the NiAl(110)/Ru(0001) coincidence interface containing interstitial oxygen (0.93 nm² of interface per solute atom, supercell with 8:15 surface cells, rotation angle 30°, in-plane strains in Ru of -0.2% and -2.2%) was studied in r2SCAN (remark: not checked against measurements; an idealized interface, with no sites tried inside the Ru; the conductor would break within itself first), where its free-surface segregation energy from an interstitial site in bulk NiAl (negative if bound) (solute on the Ru fracture surface) equals -2.48 eV.

A Ga atom (neighbours O at 1.85, 1.85, 1.86 and 1.92 Å; nearest metal Zn at 3.03 Å; 2.94 Å from the defect) at interstitial H (charge 0; as H on metal; nearest metals Zn at 1.7 Å, Zn at 2.8 Å, Ga at 2.9 Å, In at 3.2 Å and In at 3.3 Å) in In-Ga-Zn oxide (amorphous, 2:1:2 metal atomic ratio) was studied in LAK on r2SCAN geometries (remark: a learned potential made the glass; the structure isn't a minimum in HSE06; the isotropic part lacks core polarization; this form is never the stable one in HSE06), where its Fermi contact term of the ⁶⁹Ga nucleus equals -21.4 MHz, its smallest-magnitude principal component of the ⁶⁹Ga HFC tensor equals -20.4 MHz, its ⁶⁹Ga hyperfine principal value (intermediate in magnitude) equals -21.4 MHz and its ⁶⁹Ga HFC tensor principal value of greatest magnitude equals -22.3 MHz.

An In atom (bonded to 6 O at 2.06 to 2.37 Å) in amorphous In2O3 (defect-free, quenched sample 2) was studied in r2SCAN with semicore states (remark: such values missed their lab check, which had only other elements; a learned potential made the glass), where its ¹¹⁵In C_Q equals 219 MHz.

Within PBEsol ΔSCF on r2SCAN geometries, the Si(B)-Va(N) associate in zinc-blende BN (charge +2, atom: Si with 3 N at 1.74 Å, part of the defect) (remark: such values missed their lab check; the frozen core may make Si's shifts 10 to 20% too large) is found to have a ΔEB(Si 2p) relative to Si_B (q = +1) of 0.16 eV.

Within ωB97X-D3(BJ), gaseous Si(CF3)Cl2⁺ (singlet, cation of: dichloro(trifluoromethyl)silicon) is found to have an E_ZPE of 0.505 eV, a minimum harmonic frequency ω_min of 6 cm-1 and a largest harmonic wavenumber of 1247 cm-1.

The Ti_Cu–Cl_Cu defect pair in Cu [#225] (periodic simulation cell of 108 sites) was studied in PBEsol on rescaled r2SCAN geometries (remark: not checked against measurements; only an order of magnitude, with no vibrational entropy), where its log₁₀ K_pair at 100 °C (dilute-limit equilibrium ratio of pair concentration to the product of isolated-solute concentrations, all per host atom) equals 4.4 and its log₁₀ K_pair at 400 °C (dilute-limit equilibrium ratio of pair concentration to the product of isolated-solute concentrations, all per host atom) equals 2.9.

Within HSE06 (partly with r2SCAN force constants) + T-matrix and Boltzmann transport, Zn on Al's site in zinc-blende AlP [F-43m] (charge -1, no free-carrier scattering) (remark: the same calculation in r2SCAN missed its lab check on dopants that give free carriers; the defect's scattering is probably a little low) is found to have a defect density required to reduce the lattice thermal conductivity by 10% at room temperature of 7e+18 cm⁻³ and a defect density required to reduce the lattice thermal conductivity by 50% at room temperature of 1.2e+20 cm⁻³.

Within ωB97M-V/SMD//B3LYP-D4 with 12 explicit outer waters and a learned potential's vibrations, the aqueous conversion of [Fe(C2H3N3)2(H2O)4]³⁺ (octahedral, sextet, ligand bound by 2 ring N, protonated at ring N ×2) to [Fe(C2H3N3)(C2H4N3)(OH)(H2O)3]³⁺ (octahedral, sextet, ligand bound by 2 ring N, protonated at ring N ×3) (balanced by liquid water; ligand, in any protonation state: 1,2,4-triazole) (remark: not checked against measurements; unsure by about 10 kJ/mol) is found to have a standard Gibbs free energy change at 25 °C of 20.0 kJ/mol.